Simulation summary

When a neutral Mg-on-In antisite defect (MgIn) in InCu₂Mg [P6₃/mmc, hexagonal] (periodic cell with 32 atoms) is calculated with HSE06, the near-Fermi-level density of states (DOS, window half-width ≈ 0.4 eV) is 0.265 states/eV per atom.

When a neutral Mg vacancy defect (VMg) (site 2 of 7) in SnNiMg₁₄ [Amm2, orthorhombic] (periodic cell with 32 atoms) is calculated with r²SCAN, the near-Fermi-level density of states (DOS, window half-width ≈ 0.4 eV) is 0.375 states/eV per atom.

When a Ca atom occupying a Pt lattice site (CaPt) in L12 Cu₃Pt (1 of 8 replaced) is calculated with vdW-DF-C09, the near-Fermi-level density of states (DOS, window half-width ≈ 0.4 eV) is 0.355 states/eV per atom.

When a neutral Ir vacancy in Ir2AuZn4 [Cmmm] (28-atom cell) is calculated with PBEsol, the near-Fermi-level density of states (DOS, window half-width ≈ 0.4 eV) is 0.305 states/eV per atom.

We ran HSE06 on an O atom occupying a B lattice site (OB) in CrB-type nickel monoboride (doped with 12.5% oxygen) and found that its near-Fermi-level density of states (DOS, window half-width ≈ 0.4 eV) is 0.214 states/eV per atom.

When ZnAg₂La₅ [I4/mcm, tetragonal] is calculated with AM05, the near-Fermi-level density of states (DOS, window half-width ≈ 0.4 eV) is 1.224 states/eV per atom.

We ran HSE03 on an Al atom occupying a Pd lattice site (AlPd) in 1T-palladium ditelluride (1 of 9 replaced) and found that its near-Fermi-level density of states (DOS, window half-width ≈ 0.4 eV) is 0.375 states/eV per atom.

We ran r2SCAN+SOC on Sb substituting for Al (next to 3 C) in Al8C3N4 [R-3m] (1 in 24) and found that its near-Fermi-level density of states (DOS, window half-width ≈ 0.4 eV) is 0.103 states/eV per atom.

When a neutral Rh vacancy in Mg4RhNi [P4/mmm] (24-atom cell) is calculated with HSE06, the near-Fermi-level density of states (DOS, window half-width ≈ 0.4 eV) is 0.365 states/eV per atom.

When a Cr atom occupying a vanadium lattice site (Cr_V) in V₂BaP₂ [I4/mmm, tetragonal] (1 of 10 replaced) is calculated with LDA, the near-Fermi-level density of states (DOS, window half-width ≈ 0.4 eV) is 0.715 states/eV per atom.

When Pt₉Mg₂Sb [P4/mmm, tetragonal] is calculated with SOGGA, the near-Fermi-level density of states (DOS, window half-width ≈ 0.4 eV) is 0.590 states/eV per atom.

We ran PBEsol on Cu₆PtPdCd₃Mg [R3m, rhombohedral] and found that its near-Fermi-level density of states (DOS, window half-width ≈ 0.4 eV) is 0.302 states/eV per atom and its energy relative to the composition-weighted average of Mg₄PdPtCu₆ and Cd₄PdPtCu₆ in their R3̄m forms is -16.37 meV atom⁻¹.

We ran r²SCAN on Sn₂VMnSe₈ [P1̄, triclinic] (remark: not the ground state) and found that its near-Fermi-level density of states (DOS, window half-width ≈ 0.4 eV) is 0.409 states/eV per atom, its spin polarization near EF is 48.54 % and its highest spin moment of any atom is 3.501 Bohr magnetons.

When a Hf atom occupying a Zr lattice site (HfZr) in AlNiZr [P6̄2m, hexagonal] (1 of 9 replaced) is calculated with LDA, the near-Fermi-level density of states (DOS, window half-width ≈ 0.4 eV) is 0.567 states/eV per atom.

We ran PBEsol on a C atom occupying a N lattice site (CN) (next to 4 Sc and 2 Ti) in Ti₂Sc₂N₃ [P1̄, triclinic] (1 of 15 replaced) and found that its near-Fermi-level density of states (DOS, window half-width ≈ 0.4 eV) is 0.413 states/eV per atom.

We ran r2SCAN+rVV10 on Ir substituting for Ru (site 1 of 2) in Ba4LaRu3O12 [R-3m] (1 in 6) (remark: not the ground state) and found that its near-Fermi-level density of states (DOS, window half-width ≈ 0.4 eV) is 0.214 states/eV per atom, its spin polarization near EF is -77.80 %, its net spin magnetization integrated over the cell is 8.999 Bohr magnetons and its highest spin moment of any atom is 1.176 Bohr magnetons.

We ran HSE06 on a neutral Ag-on-Rh antisite in Rh2AgZn3 [P4/mmm] (24-atom cell) and found that its near-Fermi-level density of states (DOS, window half-width ≈ 0.4 eV) is 0.200 states/eV per atom.

When a neutral vanadium vacancy defect (Va_V) (site 3 of 5) in Al₃V₁₂Ge [Pmmm, orthorhombic] (periodic cell with 32 atoms) is calculated with PBEsol, the near-Fermi-level density of states (DOS, window half-width ≈ 0.4 eV) is 1.291 states/eV per atom.

We ran HSE06 on a neutral Au-on-Hf antisite defect (AuHf) in AuHf₃N [Pm3̄m, cubic] (periodic cell with 40 atoms) and found that its near-Fermi-level density of states (DOS, window half-width ≈ 0.4 eV) is 0.368 states/eV per atom.

When Sn₂InNi₅ [Cmmm, orthorhombic] is calculated with r²SCAN, the near-Fermi-level density of states (DOS, window half-width ≈ 0.4 eV) is 0.589 states/eV per atom and the energy relative to the composition-weighted average of Ni₅In₃ and Ni₅Sn₃ in their Cmmm forms is -4.376 meV atom⁻¹.

When a neutral Al vacancy defect (VAl) (site 4 of 5) in Al₇CuNiPt₃ [Amm2, orthorhombic] (periodic cell with 24 atoms) is calculated with r²SCAN, the near-Fermi-level density of states (DOS, window half-width ≈ 0.4 eV) is 0.403 states/eV per atom.

We ran r2SCAN+rVV10 on Al₉Pd₁₃ [P3̄m1, trigonal] and found that its near-Fermi-level density of states (DOS, window half-width ≈ 0.4 eV) is 0.293 states/eV per atom.

We ran r²SCAN on a neutral Si vacancy defect (VSi) in AlZnBaSi₂ [I4̄m2, tetragonal] (periodic cell with 25 atoms) and found that its near-Fermi-level density of states (DOS, window half-width ≈ 0.4 eV) is 0.325 states/eV per atom.

When Nb3Mo [Fm-3m] is calculated with optB86b-vdW, the near-Fermi-level density of states (DOS, window half-width ≈ 0.4 eV) is 1.118 states/eV per atom.

When PdZr₃Hf₃Sb₂ [P31m, trigonal] is calculated with HSEsol, the near-Fermi-level density of states (DOS, window half-width ≈ 0.4 eV) is 0.472 states/eV per atom.

When rock-salt zirconium carbide is calculated with HSE06, the near-Fermi-level density of states (DOS, window half-width ≈ 0.4 eV) is 0.107 states/eV per atom.

We ran rev-vdW-DF2 on an In atom occupying a Sn lattice site (InSn) in SnIrZr [P6̄2c, hexagonal] (1 of 12 replaced) and found that its near-Fermi-level density of states (DOS, window half-width ≈ 0.4 eV) is 0.397 states/eV per atom.

We ran r²SCAN on an Au atom occupying a Cu lattice site (AuCu) (site 1 of 4) in Cu₄Pt₅ [P1, triclinic] (1 of 16 replaced) and found that its near-Fermi-level density of states (DOS, window half-width ≈ 0.4 eV) is 0.773 states/eV per atom.

When ZnPt₂Rh [Cmmm, orthorhombic] is calculated with WC, the near-Fermi-level density of states (DOS, window half-width ≈ 0.4 eV) is 0.769 states/eV per atom.

When Zr substituting for Ti (next to 1 C and 5 N) in Ti3HfCN3 [Amm2] (8.33% Zr) is calculated with mTASK, the near-Fermi-level density of states (DOS, window half-width ≈ 0.4 eV) is 0.313 states/eV per atom.

We ran rSCAN on a neutral Ag vacancy defect (VAg) (site 4 of 4) in SnGa₂Ag₉ [P4/mmm, tetragonal] (periodic cell with 24 atoms) (remark: doubtful) and found that its near-Fermi-level density of states (DOS, window half-width ≈ 0.4 eV) is 0.345 states/eV per atom.

When a neutral Au vacancy defect (VAu) in Cu₄AuZr [F4̄3m, cubic] (periodic cell with 24 atoms) is calculated with AM05, the near-Fermi-level density of states (DOS, window half-width ≈ 0.4 eV) is 0.478 states/eV per atom.